DFT results

1. MgLa2 (C2/c): AM05 (remark: doubtful: it includes the strain energy of another functional's geometry) formation enthalpy -0.03 eV/atom
2. ScSbO₄ (Cmmm): RPA@r2SCAN formation enthalpy -2.57 eV/atom
3. Au₂InGaTe₄ (I4̄2m): rSCAN (remark: doubtful: it includes the strain energy of another functional's geometry) formation enthalpy -0.28 eV/atom
4. Cs₂Sn₂Br₃Cl₂I (Amm2): LDA formation enthalpy -1.49 eV/atom
5. Zn₅Se₂Te₃ (I4̄m2): r2SCAN formation enthalpy -0.65 eV/atom
6. Li2Hg2PSb (R3m): SevenNet-0 (machine-learned potential) (remark: doubtful: it relaxed to a cell whose proportions differ from the given one's by over 8%) formation enthalpy -0.26 eV/atom
7. MgTlAsCl6 (P312): PET-OMat-S (machine-learned potential) formation enthalpy -1.34 eV/atom
8. NbSi4GeC4 (Cm): optB88-vdW (remark: doubtful: it includes the strain energy of another functional's geometry) formation enthalpy 0.12 eV/atom